Computed values

Calculations on Ag₂HgGeS₂Te₂ (space group Fmm2) with PBEsol yield a mean atomic volume of 26.7 Å³ per atom.
With PBEsol, we obtain for Sc₃Ir₂In₃ (space group P6̄2m) an elastic stiffness c33 of 143.3 GPa, an elastic stiffness c44 of 56.07 GPa, a Poisson's ratio (Hill) of 0.307, an aggregate compressional wave velocity VP of 4.369 km/s, an aggregate shear-wave velocity VS of 2.305 km/s and a θD^el of 286.2 K.
Calculations on ScCd₂ (space group P6/mmm) with RPA@r2SCAN (remark: doubtful: it includes the strain energy of another functional's geometry) yield a heat of formation of -0.25 eV atom⁻¹.
Calculations on Zn₃CoN (space group P4/mmm) (under uniaxial strain of +2% in the [001] direction, other dimensions fixed) with SCAN+rVV10 yield a magnetic moment of 0.18 μ_B/atom.
Calculations on BaPbWO₆ (space group P312) with r2SCAN yield a crystal density of 6.984 g cm⁻³, a mean nearest-neighbor separation of 2.046 angstrom, an a of 5.539 angstrom, a lattice parameter c of 5.587 angstrom and an average Ba-site bond length (6 nearest neighbors) of 2.739 angstrom.
Calculations on K₂Na₂SeTe (space group P4mm) with PBEsol (remark: doubtful) yield a hole conductivity effective mass (directional harmonic mean) of 0.721 mₑ.
Calculations on Y₂NiZn (space group P4/mmm) with LDA (VWN)+SOC yield an electronic density of states near the Fermi level (within about 0.2 eV) of 0.633 states/eV per atom.
Calculations on Li₂HgSe₂ (space group I4/mmm) with r2SCAN yield an electron effective mass of 0.26 mₑ.